DFT results

crystal; symmetry; method; ΔHf [eV per atom]
Mn2CP2O2; C2/m; rev-vdW-DF2; -0.42
Sr2CoGe; R3m; r2SCAN meta-GGA; -0.20